Calculated properties

formula	space group	case	method	result
GaIn<sub>4</sub>PSb<sub>4</sub>	Cm	(010) biaxial strain, ε = -2%	PBE	strain energy E<sub>s</sub> 7.677 meV/atom; mean in-plane stress (negative in compression) -1.747 GPa
SiO<sub>2</sub>	C2/c	(001) biaxial strain, ε = -0.75%	non-SCC DFTB (tight binding)	strain energy E<sub>s</sub> 0.359 meV/atom; mean in-plane stress (negative in compression) -0.551 GPa
B<sub>2</sub>NP	R3m	(0001) biaxial strain, ε = +2%	SevenNet-0 (machine-learned potential)	strain energy E<sub>s</sub> 13.16 meV/atom; mean in-plane stress (negative in compression) 11.38 GPa
IrTaTe<sub>4</sub>	-	freestanding sheet, biaxial strain ε<sub>∥</sub> = -0.5%	r2SCAN	strain energy E<sub>s</sub> 0.683 meV/atom; average in-plane stress (tensile positive) -0.497 N/m
BrF<sub>3</sub>	Cmc2<sub>1</sub>	(001) biaxial strain, ε = +1%	MACE-MPA-0+D3(BJ) (machine-learned potential)	strain energy E<sub>s</sub> 0.121 meV/atom; mean in-plane stress (negative in compression) 0.110 GPa
Sn<sub>4</sub>Pd	Ccce	(100) biaxial strain, ε = -1.5%	PET-OMat-S (machine-learned potential)	strain energy E<sub>s</sub> 3.356 meV/atom; mean in-plane stress (negative in compression) -1.417 GPa
Sn<sub>2</sub>Al<sub>2</sub>FeMn	P-4m2	(001) biaxial strain, ε = -1.2%	MACE-MPA-0 (machine-learned potential)	strain energy E<sub>s</sub> 1.914 meV/atom; mean in-plane stress (negative in compression) -1.492 GPa
AlB2-type HfB2	P6/mmm	-0.8% uniaxial strain along [0001]	MACE-MPA-0 (machine-learned potential)	strain energy E<sub>s</sub> 0.756 meV/atom; uniaxial stress σ (positive in tension) -3.077 GPa